{"formula": "strontium tantalum niobium oxide (SrTaNb2O6)", "sg": "Amm2, #38", "xc": "r²SCAN", "density of states within about 0.2 eV of the Fermi level [states/eV per atom]": 0.253}